Computed values

* amorphous HfO2 with 6.7 F per nm², MoCl5 adsorbed on a full inhibitor layer of butanethiol (bound by BuSH + F* → C4H9S* + HF; 4.2 per nm²), 1.19 nm² cell: transition-state theory on rev-vdW-DF2//r2SCAN+rVV10 (remark: not checked against measurements; one patch of a glass that a learned potential made; the slab has a lower form; with estimated vibrations) activation energy for molecular desorption from the Arrhenius equation at 400 °C 0.55 eV, base-10 logarithm of the rate constant for desorption of the intact molecule in s⁻¹ at 250 °C 11.2, base-10 logarithm of the rate constant for desorption of the intact molecule in s⁻¹ at 400 °C 12.4, base-10 logarithm of the rate constant for desorption of the intact molecule in s⁻¹ at 550 °C 13.2
* bare W(110), MoO2Br2 adsorbed on a full inhibitor layer of butanethiol (bound by BuSH → C4H9S* + ½ H2; 6.1 per nm²), 1.48 nm² cell, gas at 10 Pa: transition-state theory on optB88-vdW//r2SCAN+rVV10 (remark: not checked against measurements; the adsorbed precursor is ionized, so this holds only at about one per cell; with estimated vibrations) log10 of the equilibrium fractional coverage by the intact molecule at 400 °C, ignoring reactions -7.7